Computed values

Formula, Space group, Case, Functional, Remark, Substitution energy [eV]
Pd7CuP2, "Fmmm, No. 69", "point defect Fe(Pd) (12-fold site), site fraction 1/21", MACE-MPA-0 (machine-learned potential), -, 0.8
Pd3Cu3In2, "Pmmm, No. 47", "point defect Pt(Pd) (site 2 of 3), site fraction 1/12", SevenNet-l3i5 (machine-learned potential), -, -0.2
Cs2SnCl4Br2, "I4/mmm, No. 139", "point defect O(Cl), site fraction 1/16", DFT (r2SCAN), -, 1.9
YTl2BiS4, "P2/m, No. 10", "point defect Pb(Bi), site fraction 1/4", r2SCAN+rVV10+SOC, -, 0.3
AuCu4In, F-43m, "Pb substituting for In, 1 in 4", DFT (LDA), doubtful: it includes the strain energy of another functional's geometry, 0.8
Ba3NiO4, "R-3c, No. 167", "point defect Ga(Ni), site fraction 1/4", WC, doubtful: it includes the strain energy of another functional's geometry, -1.3
Ba2LaNbO6, "C2/m, No. 12", "point defect Bi(Nb), site fraction 1/4", hybrid DFT (HSE06), -, 7.2
ordered In0.125Al0.875N, "Pm, No. 6", "point defect C(N) (site 2 of 8), site fraction 1/16", DFT (LDA), doubtful: it includes the strain energy of another functional's geometry, 5.3
L12 Pt3Ag, Pm-3m, "Zr substituting for Ag, 1 in 8", DFT-PBEsol, -, -4.5
β-CuCNS, "P63mc, No. 186", "point defect Sb(Cu), site fraction 1/8", AM05, doubtful: it includes the strain energy of another functional's geometry, 2.7
HfNi2Si2, "I4/mmm, No. 139", "point defect Fe(Si), site fraction 1/10", DFT-PBEsol, -, 2.3
Ba2Nb5O9, "P4/mmm, No. 123", "point defect Na(Nb) (5-fold site), site fraction 1/10", rev-vdW-DF2, doubtful: it includes the strain energy of another functional's geometry, 1.1
Ag3In, C2/m, "Ge substituting for In, 1 in 8", DFT-PBEsol, -, 0.6
Cs2Sb2Al2O7, "P-3m1, No. 164", "point defect K(Cs), site fraction 1/6", DFT-PBEsol, -, 0.1
CoPSe, "Pca21, No. 29", "point defect As(P), site fraction 1/8", DFT (LDA), doubtful: it includes the strain energy of another functional's geometry, 0.4
HfSn3O8, Cm, "In substituting for Sn (site 1 of 3), 1 in 9", PET-OMat-S (machine-learned potential), -, 1.6
V3B2, P4/mbm, "Ag substituting for V (6-fold site), 1 in 18", r2SCAN+SOC, -, 5.0
Y5Si3, "P63/mcm, No. 193", "point defect Sr(Y) (15-fold site), site fraction 1/20", DFT (r2SCAN), -, 1.1
Zr2NiGe2, "C2/m, No. 12", "point defect Pd(Ni), site fraction 1/6", AM05, doubtful: it includes the strain energy of another functional's geometry, 0.1
Nb2MoSe2Te4, "P3m1, No. 156", "point defect Bi(Te) (site 3 of 4), site fraction 1/16", PET-MAD-S 1.6 (machine-learned potential), doubtful: it includes the strain energy of another functional's geometry, 0.9
MnPtSe4, "C2/m, No. 12", "substitutional vanadium impurity at the manganese site, site fraction 1/6", hybrid DFT (HSE06), not the ground state; doubtful: it includes the strain energy of another functional's geometry, -1.0
Sr3Mg2In9, "C2/m, No. 12", "point defect Ge(In) (8-fold site), site fraction 1/18", r2SCAN+rVV10, -, 0.5
Ge11Si, "C2, No. 5", "point defect As(Ge) (site 1 of 6), site fraction 1/44", DFT-PBEsol, doubtful, 0.3
ordered LiBr0.5I0.5, "Cm, No. 8", "point defect Se(Br) (site 1 of 2), site fraction 1/12", MACE-MPA-0 (machine-learned potential), -, 2.1